Relaxed structures from a DFT study of Se on Sb's site in GaAlSb2 (P-4m2)

They can include metastable forms and reference structures, such as a clean host or a free molecule. Learned potentials proposed many of the starting structures, and made any amorphous part.

A periodic cell (Al12Ga12Sb23Se, charge +1), relaxed in DD-RSH-CAM:
48
Lattice="-4.3383 -8.6766 -6.1288 4.3383 -8.6766 6.1288 -8.6766 4.3383 6.1288" pbc="T T T"
Al -6.404 -6.519 -3.12
Al -2.259 -6.538 -3.129
Sb -6.475 -8.676 -1.576
Sb -2.204 -8.692 -1.574
Sb -6.461 -4.363 -1.576
Sb -2.202 -4.369 -1.581
Sb -2.172 -13.054 -1.526
Ga -4.341 -8.691 0.01
Ga -8.648 -4.375 -0.033
Ga -4.335 -4.357 0.014
Ga 0.002 -0.034 0.002
Se 0.002 -15.197 1.525
Sb -4.321 -10.859 1.535
Sb -8.679 -6.528 1.515
Sb -4.342 -6.53 1.546
Sb -0.004 -6.517 1.521
Sb -8.728 -2.202 1.501
Sb -4.371 -2.185 1.535
Sb 0.027 -10.84 1.558
Sb -0.017 -2.194 1.555
Al -6.504 -10.862 3.043
Al -2.156 -10.85 3.068
Al -10.831 -6.541 3.065
Al -6.525 -6.531 3.065
Al -2.166 -6.515 3.062
Al -6.558 -2.189 3.056
Al -2.201 -2.186 3.067
Sb -6.502 -13.005 4.594
Sb -6.492 -8.715 4.593
Sb -2.166 -8.683 4.585
Sb 2.16 -8.65 4.605
Sb -6.512 -4.358 4.572
Sb -2.171 -4.351 4.585
Sb -6.509 -0.013 4.565
Ga -4.328 -8.685 6.136
Ga -0.017 -8.686 6.145
Ga -8.657 -8.642 6.122
Ga -8.686 -4.339 6.09
Ga -4.345 -4.348 6.116
Ga -0.011 -4.343 6.132
Ga -8.685 -0.016 6.092
Ga -4.331 0.003 6.089
Sb -4.321 -2.169 7.63
Sb -4.305 -6.511 7.657
Sb 0.058 -6.508 7.665
Al -6.457 -6.502 9.208
Al -2.138 -6.511 9.198
Al -6.49 -2.173 9.161

A periodic cell (Al12Ga12Sb23Se, net moment 1 μB), relaxed in DD-RSH-CAM:
48
Lattice="-4.3383 -8.6766 -6.1288 4.3383 -8.6766 6.1288 -8.6766 4.3383 6.1288" pbc="T T T"
Ga -4.316 -8.724 -6.048
Al -6.388 -6.511 -3.106
Al -2.263 -6.519 -3.124
Sb -6.458 -8.682 -1.577
Sb -2.185 -8.684 -1.578
Sb -6.453 -4.354 -1.569
Sb -2.182 -4.36 -1.576
Sb -2.132 -13.042 -1.519
Ga -4.319 -13.027 -0.002
Ga -4.322 -8.7 0.013
Ga -8.652 -4.367 -0.047
Ga -4.318 -4.352 0.016
Ga 0.021 -12.985 0.074
Se 0.004 -15.181 1.544
Sb -4.328 -10.867 1.545
Sb 0.032 -10.806 1.545
Sb -8.679 -6.527 1.498
Sb -4.345 -6.53 1.542
Sb -0.005 -6.523 1.517
Sb -8.733 -2.195 1.498
Sb -4.352 -2.177 1.532
Sb 0.008 -2.242 1.534
Al -6.55 -2.185 3.042
Al -6.512 -10.865 3.061
Al -2.145 -10.843 3.061
Al -10.829 -6.543 3.061
Al -6.532 -6.537 3.06
Al -2.167 -6.517 3.06
Al -2.168 -2.195 3.056
Sb -6.517 -13.027 4.594
Sb -6.514 -8.703 4.597
Sb -2.153 -8.682 4.589
Sb 2.213 -8.664 4.605
Sb -6.508 -4.356 4.562
Sb -2.157 -4.353 4.59
Sb -6.501 -0.012 4.555
Ga -4.33 -8.687 6.117
Ga 0.024 -8.686 6.124
Ga -8.676 -4.325 6.1
Ga -4.338 -4.349 6.112
Ga -8.672 -0.043 6.098
Ga -4.317 -0.006 6.08
Sb -4.308 -6.516 7.646
Sb -4.326 -2.173 7.631
Sb 0.072 -6.516 7.664
Al -6.464 -6.493 9.201
Al -2.132 -6.507 9.184
Al -6.496 -2.175 9.174

A periodic cell (Al12Ga12Sb23Se, charge -1), relaxed in DD-RSH-CAM:
48
Lattice="-4.3383 -8.6766 -6.1288 4.3383 -8.6766 6.1288 -8.6766 4.3383 6.1288" pbc="T T T"
Al -6.51 -6.622 -3.111
Al -2.203 -10.933 -2.972
Sb -2.239 -8.586 -1.691
Sb -6.482 -4.402 -1.621
Sb -2.235 -4.308 -1.59
Sb -6.541 -8.733 -1.52
Sb -1.843 -12.98 -1.334
Ga -4.212 -13.013 -0.151
Ga -0.088 -8.636 -0.106
Ga -8.669 -4.407 -0.068
Ga -4.322 -8.709 -0.029
Ga -4.358 -4.36 -0.001
Ga -0.06 -4.352 -0.037
Ga -0.067 -0.098 0.015
Sb -0.032 -10.792 1.441
Sb -8.72 -2.2 1.426
Sb -4.342 -10.901 1.49
Sb -8.745 -6.531 1.522
Sb -4.369 -6.533 1.511
Sb 0.009 -6.518 1.491
Sb -4.385 -2.176 1.511
Se -0.157 -15.475 1.61
Sb -0.02 -2.216 1.557
Al -11.007 -2.023 2.832
Al -2.154 -10.871 3.012
Al -6.521 -10.841 3.023
Al -6.55 -6.511 3.028
Al -2.172 -6.511 3.015
Al -6.576 -2.176 3.024
Al 2.082 -10.742 3.062
Al 2.132 -6.321 3.125
Al -2.219 -2.214 3.062
Sb -6.558 -8.676 4.531
Sb -2.113 -8.69 4.53
Sb -6.555 -13.001 4.589
Sb 2.154 -8.568 4.583
Sb -2.18 -4.378 4.597
Sb -6.54 -4.34 4.557
Sb -6.552 -0.003 4.557
Ga -4.318 -8.704 5.983
Ga -0.001 -8.665 6.128
Ga -4.373 -4.37 6.12
Ga -4.388 -0.033 6.131
Ga -7.385 -8.778 7.122
Sb -4.406 -6.562 7.632
Sb -0.012 -6.466 7.615
Sb -4.399 -2.201 7.665
Al -2.207 -6.5 9.161

A periodic cell (Al12Ga12Sb23Se, charge -3), relaxed in DD-RSH-CAM:
48
Lattice="-4.3383 -8.6766 -6.1288 4.3383 -8.6766 6.1288 -8.6766 4.3383 6.1288" pbc="T T T"
Al -2.386 -6.551 -3.26
Al -6.523 -6.524 -3.084
Al -2.331 -11.103 -2.976
Sb -2.298 -8.728 -1.653
Sb -2.263 -4.332 -1.694
Sb -6.449 -4.33 -1.598
Sb -6.567 -8.688 -1.528
Sb -1.877 -13.103 -1.332
Ga -8.687 -4.316 -0.179
Ga -0.119 -8.644 -0.084
Ga -0.112 -4.354 -0.092
Ga -4.369 -8.708 0.012
Ga -4.308 -4.325 -0.009
Ga -11.585 -4.358 1.113
Sb -0.051 -10.81 1.43
Sb -8.781 -2.141 1.401
Sb -4.385 -10.908 1.497
Sb -8.846 -6.451 1.49
Sb -4.418 -6.501 1.51
Sb -0.02 -6.491 1.475
Sb -0.094 -2.24 1.501
Sb -4.393 -2.121 1.48
Se -0.214 -15.251 1.657
Al -6.554 -10.831 3.01
Al -2.173 -10.828 2.995
Al -6.627 -6.496 3
Al -2.203 -6.487 2.999
Al -2.229 -2.183 3.05
Al -6.603 -2.147 2.973
Al 2.022 -10.619 3.122
Al 2.078 -6.521 3.201
Sb -6.609 -12.991 4.521
Sb -6.591 -8.655 4.516
Sb -2.087 -8.657 4.526
Sb -6.58 -4.313 4.527
Sb -6.58 0.023 4.518
Sb -2.205 -4.349 4.589
Sb 2.501 -8.625 4.779
Ga 0.157 -8.655 5.992
Ga -4.323 -8.639 5.957
Ga 0.101 -4.371 5.999
Ga -4.402 -4.332 6.117
Ga -4.429 0.013 6.124
Ga -7.261 -8.735 7.226
Sb -4.471 -6.523 7.632
Sb -0.023 -6.522 7.604
Sb -4.454 -2.16 7.664
Al -2.223 -6.47 9.11

A periodic cell (Al12Ga12Sb23Se, charge -2, net moment 1 μB), relaxed in DD-RSH-CAM:
48
Lattice="-4.3383 -8.6766 -6.1288 4.3383 -8.6766 6.1288 -8.6766 4.3383 6.1288" pbc="T T T"
Al -2.359 -6.388 -3.254
Al -6.485 -6.584 -3.126
Al -2.219 -10.953 -2.978
Sb -2.234 -8.616 -1.671
Sb -6.493 -4.399 -1.609
Sb -2.253 -4.322 -1.593
Sb -6.537 -8.713 -1.536
Sb -1.855 -13.004 -1.349
Ga -4.216 -13.022 -0.146
Ga -0.067 -8.66 -0.091
Ga -4.326 -8.718 -0.018
Ga -8.67 -4.382 -0.049
Ga -4.366 -4.365 0.014
Ga -0.085 -4.352 -0.036
Ga -0.026 -0.099 0.013
Sb -0.084 -10.832 1.433
Sb -4.364 -10.914 1.5
Sb -8.758 -6.534 1.519
Sb -4.388 -6.541 1.529
Sb 0.003 -6.529 1.476
Sb -8.759 -2.172 1.453
Sb -4.401 -2.172 1.516
Se -0.138 -15.448 1.593
Sb -0.031 -2.228 1.554
Al -2.175 -10.869 3.024
Al -6.537 -10.843 3.031
Al 2.054 -10.772 3.032
Al -6.569 -6.547 3.044
Al -2.171 -6.516 3.009
Al -6.597 -2.179 3.024
Al 2.127 -6.353 3.114
Al -2.221 -2.206 3.054
Sb -2.108 -8.689 4.534
Sb -6.535 -4.353 4.546
Sb -6.569 -0.004 4.549
Sb -6.54 -13.023 4.564
Sb -6.602 -8.695 4.575
Sb 2.191 -8.615 4.555
Sb -2.175 -4.376 4.582
Ga -4.329 -8.696 5.979
Ga 0.038 -8.67 6.106
Ga -4.36 -4.377 6.118
Ga -4.394 -0.028 6.112
Ga -7.301 -8.735 7.243
Sb -4.423 -6.568 7.628
Sb -0.005 -6.482 7.613
Sb -4.404 -2.199 7.65
Al -2.205 -6.505 9.139
